When the gas-phase oxidative addition Ru(chd)(CO)2 + CH4 → RuH(CH3)(chd)(CO)2 (chd: 1,3-cyclohexadiene) is calculated with PW6B95-D3(BJ)//ωB97X-D3(BJ) (remark: the same calculation in ωB97M-V missed its lab check on transition metals' reaction enthalpies; a species has a lower, rearranged form), the ΔH_r(T = 298 K) is 58.0 kJ/mol.